DFT results

With r²SCAN, we obtain for monoclinic Ta2Rh4Zn3 [C2/m] a real permittivity ε′ at 633 nm of 9.0 and an imaginary part of the dielectric function at 633 nm of 25.
With r²SCAN, we obtain for tetragonal La4Co2Pd [I-42d] a real permittivity ε′ at 633 nm of -4.0 and an imaginary part of the dielectric function at 633 nm of 28.
With r²SCAN+SOC, we obtain for Mg3ZrTi2N6 [C2/m] a valence-band spin-splitting energy of 0.00 meV, a linear spin-splitting coefficient for holes of 0.00 eV Å, a CB spin splitting of 0.00 meV and a conduction band spin splitting parameter αc of 0.00 eV Å.
Calculations on cubic Ba2LaNbO6 [Pn-3] with r²SCAN shifted to the HSE06 gap yield an E_onset (direct absorption, α = 10/μm) of 5.42 eV, a linear absorption coefficient (direct transitions, 589 nm) of 0.00 per μm and a limiting efficiency of a 0.5-micrometre-thick solar cell based on the direct absorption spectrum of 0.0 %.
Calculations on monoclinic TaNiSi [P2_1/m] with r²SCAN yield a Fermi-level DOS including spin-orbit effects of 0.57 per eV per atom and an E_coh with spin-orbit coupling of 6.24 eV per atom.
With r²SCAN, we obtain for hexagonal TiMnC [P-62m] a bulk elastic modulus of 299 GPa.
Calculations on tetragonal LiSc2SnO [P4/mmm] with r²SCAN yield a mean atomic volume of 16 Å^3/atom.
With r²SCAN, we obtain for tetragonal YSc3Ag4 [P4/mmm] a L* (CIELAB colour) of 68, a CIE a* of 6, a CIE b* of 4 and a colour coordinate C* (CIELAB) of 7.
With r²SCAN, we obtain for monoclinic Au8Zn2Al [C2/m] a ⟨ε2^inter⟩ (800–2500 nm) of 43.
With r²SCAN, we obtain for hexagonal Laves phase HfAl2 an electronic density of states at the Fermi level N(EF) of 0.28 per eV per atom.
With r²SCAN, we obtain for orthorhombic CaZn6Ga6 [Immm] an electronic density of states at the Fermi level N(EF) of 0.25 per eV per atom.
With r²SCAN, we obtain for monoclinic Li4Sr3Ge2N6 [C2/m] an elastic shear modulus of 59.1 GPa, an E-modulus of 146 GPa, a Poisson's coefficient ν of 0.23, a density of 4.46 g/cm^3, a bulk modulus of elasticity of 90.8 GPa and an elastic anisotropy index Aᵁ of 0.24.
Calculations on cubic Pr2Pd2O7 [Fd-3m] with r²SCAN yield an energy offset between the first and second valence bands of 0.00 eV.
With r²SCAN, we obtain for orthorhombic NbVB4 [Immm] an imaginary part of the interband dielectric function at 0.5 eV of 126, an imaginary part of the interband dielectric function at 0.75 eV of 84, an imaginary part of the interband dielectric function at 1 eV of 62, an imaginary part of the interband dielectric function at 1.25 eV of 43, an imaginary part of the interband dielectric function at 1.5 eV of 31 and an imaginary part of the interband dielectric function at 2 eV of 17.
Calculations on tetragonal YPdCuSi2 [I-4m2] with r²SCAN yield an E_f of -0.8 eV per atom.
Calculations on cubic Y12Co6Si [Im-3] with r²SCAN yield a mean atomic volume of 24 Å^3/atom.
Calculations on orthorhombic MoNi2Pd [Pmmm] with r²SCAN yield an unscreened plasma frequency of 5.39 eV, an RMS Fermi velocity of 4.16 ×10⁵ m/s, an electrical resistivity times electron MFP of 7.77 ×10⁻¹⁶ Ω m², a minimum plasma energy ħω_p of 4.35 eV, an ωp,max of 5.99 eV and a best-axis ρλ of 6.63 ×10⁻¹⁶ Ω m².
Calculations on tetragonal V2CrAl [P4/mmm] with r²SCAN yield a V 3d orbital occupancy per atom of 3.9, an occupied V 3d band centre relative to EF of -1.81 eV, a Cr 3d orbital occupancy per atom of 5.2, an occupied Cr 3d band centre relative to EF of -1.91 eV, an Al 3p orbital occupancy per atom of 2.5 and an occupied Al 3p band centre relative to EF of -3.12 eV.
Calculations on trigonal RaPbSn [P3m1] with r²SCAN yield a first-neighbor distance r(Pb–Sn) of 3.05 Å and a first-neighbor distance r(Ra–Sn) of 3.60 Å.
Calculations on Mg8Zn2In [C2/m] with r²SCAN yield a mean atomic volume of 22 Å^3/atom.
With r²SCAN+rVV10, we obtain for Cs2Au2P2S6 [C2/m] a hole eff. mass (b direction) of 1.1 m0, a hole mass mh at 10 degrees from [10−1] of 1.2 m0 and a hole mass mh at 17 degrees from [101] of 6.7 m0.
With r²SCAN+rVV10, we obtain for orthorhombic ZrSeS [Pmn2_1] a bulk elastic modulus of 34 GPa.
Calculations on orthorhombic LiPr4CuO8 [Cmmm] with r²SCAN yield a first-neighbor distance r(Cu–O) of 1.80 Å, a first-neighbor distance r(Li–O) of 1.88 Å and a first-neighbor distance r(Pr–O) of 2.35 Å.
With r²SCAN, we obtain for BaZnGaF7 [P21/c] an E_f of -3.3 eV per atom.